ReK2Cl4F2 in I4/mmm / r2SCAN+rVV10 / K 3p orbital occupancy per atom 6.0 / potassium 3p band centre (filled states only, valence band top at zero) -13.04 eV / Re 5d orbital occupancy per atom 4.7 / rhenium 5d band centre (filled states only, valence band top at zero) -3.42 eV / Cl 3p orbital occupancy per atom 5.5 / chlorine 3p band centre (filled states only, valence band top at zero) -3.39 eV
BaPdMoO6 in P312 / r2SCAN meta-GGA / Ba 5p orbital occupancy per atom 5.9 / barium 5p band centre (filled states only, valence band top at zero) -10.66 eV / Pd 4d orbital occupancy per atom 7.8 / palladium 4d band centre (filled states only, valence band top at zero) -3.67 eV / Mo 4d orbital occupancy per atom 3.3 / molybdenum 4d band centre (filled states only, valence band top at zero) -4.56 eV
Bi2Se3 (bismuth(III) selenide) in P2_1/m / r2SCAN+rVV10 / Bi 6s orbital occupancy per atom 2.0 / bismuth 6s band centre (filled states only, valence band top at zero) -10.30 eV / Bi 6p orbital occupancy per atom 2.3 / Se 4p orbital occupancy per atom 4.5 / selenium 4p band centre (filled states only, valence band top at zero) -2.20 eV
SnRu2La4 in Cc / r2SCAN meta-GGA / La 5d orbital occupancy per atom 2.1 / centroid of the occupied La 5d PDOS (EF = 0) -1.81 eV / La 4f orbital occupancy per atom 0.2 / centroid of the occupied La 4f PDOS (EF = 0) -1.51 eV / Ru 4d orbital occupancy per atom 7.4 / centroid of the occupied Ru 4d PDOS (EF = 0) -1.91 eV
Sn2AlPd4Ca in R-3m / r2SCAN meta-GGA / Sn 5p orbital occupancy per atom 2.9 / centroid of the occupied Sn 5p PDOS (EF = 0) -3.31 eV
Ag3La4 in I4/mmm / r2SCAN meta-GGA / La 5d orbital occupancy per atom 2.3 / centroid of the occupied La 5d PDOS (EF = 0) -1.30 eV / La 4f orbital occupancy per atom 0.1 / centroid of the occupied La 4f PDOS (EF = 0) -1.19 eV / Ag 4d orbital occupancy per atom 9.7 / centroid of the occupied Ag 4d PDOS (EF = 0) -5.01 eV
Cs2PS4 in P2_1/m / r2SCAN+rVV10 / Cs 5p orbital occupancy per atom 6.0 / centroid of the occupied Cs 5p PDOS (EF = 0) -7.80 eV / P 3p orbital occupancy per atom 2.8 / S 3p orbital occupancy per atom 4.7 / centroid of the occupied S 3p PDOS (EF = 0) -2.17 eV
NaHF2 (sodium hydrogen difluoride) in R-3m / r2SCAN meta-GGA / H 1s orbital occupancy per atom 0.3 / hydrogen 1s band centre (filled states only, valence band top at zero) -4.67 eV / F 2p orbital occupancy per atom 5.7 / fluorine 2p band centre (filled states only, valence band top at zero) -0.89 eV
LaVO4 (lanthanum vanadate) in I4_1/a / r2SCAN meta-GGA / O 2p orbital occupancy per atom 4.7 / oxygen 2p band centre (filled states only, valence band top at zero) -1.98 eV
CuRhLa2As2O2 in P-4m2 / r2SCAN meta-GGA / La 5d orbital occupancy per atom 1.4 / centroid of the occupied La 5d PDOS (EF = 0) -4.20 eV / La 4f orbital occupancy per atom 0.2 / centroid of the occupied La 4f PDOS (EF = 0) -3.32 eV / Rh 4d orbital occupancy per atom 8.3 / centroid of the occupied Rh 4d PDOS (EF = 0) -2.97 eV
Sn2Pt9Co in P4/mmm / r2SCAN meta-GGA / Sn 5p orbital occupancy per atom 2.5 / centroid of the occupied Sn 5p PDOS (EF = 0) -5.33 eV
Sr4SiAs4 in P4_2/nmc / r2SCAN+rVV10 / Si 3p orbital occupancy per atom 2.6 / As 4s orbital occupancy per atom 1.7 / arsenic 4s band centre (filled states only, valence band top at zero) -9.81 eV / As 4p orbital occupancy per atom 4.6 / arsenic 4p band centre (filled states only, valence band top at zero) -1.59 eV
AlAu11Ba in C2/m / r2SCAN meta-GGA / Ba 5p orbital occupancy per atom 6.0 / centroid of the occupied Ba 5p PDOS (EF = 0) -13.48 eV / Au 5d orbital occupancy per atom 9.8 / centroid of the occupied Au 5d PDOS (EF = 0) -4.42 eV / Al 3p orbital occupancy per atom 2.6 / centroid of the occupied Al 3p PDOS (EF = 0) -4.22 eV
Sn4Rh3NiCa2 in P-4m2 / r2SCAN meta-GGA / Ni 3d orbital occupancy per atom 9.0 / centroid of the occupied Ni 3d PDOS (EF = 0) -1.68 eV / Rh 4d orbital occupancy per atom 8.6 / centroid of the occupied Rh 4d PDOS (EF = 0) -2.45 eV / Sn 5s orbital occupancy per atom 1.4 / centroid of the occupied Sn 5s PDOS (EF = 0) -7.90 eV
RhLaSb in I4_1md / r2SCAN+rVV10 / La 5d orbital occupancy per atom 2.0 / centroid of the occupied La 5d PDOS (EF = 0) -2.36 eV / La 4f orbital occupancy per atom 0.2 / centroid of the occupied La 4f PDOS (EF = 0) -1.47 eV / Rh 4d orbital occupancy per atom 8.5 / centroid of the occupied Rh 4d PDOS (EF = 0) -2.09 eV
Sn2Ag4Y3Si2 in Immm / r2SCAN meta-GGA / Sn 5p orbital occupancy per atom 3.4 / centroid of the occupied Sn 5p PDOS (EF = 0) -2.76 eV / Si 3p orbital occupancy per atom 3.2 / centroid of the occupied Si 3p PDOS (EF = 0) -3.07 eV